- HfPt$_6$Cu [P4/mmm], V$_{Hf}^{0}$ defect, 32-atom cell: DFT-r2SCAN density of states within about 0.4 eV of the Fermi level 0.823 states/eV per atom
- CaPb$_3$ [Pm$\bar{3}$m], V$_{Ca}^{0}$ defect, 32-atom cell: vdW-DF2 (remark: doubtful) density of states within about 0.4 eV of the Fermi level 0.537 states/eV per atom